First-principles data

r2SCAN gives MnNi2 (Cmcm) a Fermi-level DOS projected onto Mn 3d orbitals (per eV per Mn atom) of 0.30 and a Fermi-level DOS projected onto Ni 3d orbitals (per eV per Ni atom) of 0.52.

r2SCAN gives Zr4GeC2Bi (P-6m2) a Fermi-level DOS projected onto Zr 4d orbitals (per eV per Zr atom) of 0.60, a Fermi-level DOS projected onto Ge 4s orbitals (per eV per Ge atom) of 0.024, a Fermi-level DOS projected onto Ge 4p orbitals (per eV per Ge atom) of 0.40, a Fermi-level DOS projected onto C 2p orbitals (per eV per C atom) of 0.071, a Fermi-level DOS projected onto Bi 6s orbitals (per eV per Bi atom) of 0.039 and a Fermi-level DOS projected onto Bi 6p orbitals (per eV per Bi atom) of 0.42.

r2SCAN gives Mg2Zn16Ga (R3m) a Fermi-level DOS projected onto Zn 3d orbitals (per eV per Zn atom) of 0.007, a Fermi-level DOS projected onto Ga 4s orbitals (per eV per Ga atom) of 0.077 and a Fermi-level DOS projected onto Ga 4p orbitals (per eV per Ga atom) of 0.45.

r2SCAN gives Ca2Ge4IrPt3 (P-4m2, #115) a Fermi-level DOS projected onto Ca 3d orbitals (per eV per Ca atom) of 0.26, a Fermi-level DOS projected onto Ir 5d orbitals (per eV per Ir atom) of 0.34, a Fermi-level DOS projected onto Pt 5d orbitals (per eV per Pt atom) of 0.21, a Fermi-level DOS projected onto Ge 4s orbitals (per eV per Ge atom) of 0.048 and a Fermi-level DOS projected onto Ge 4p orbitals (per eV per Ge atom) of 0.29.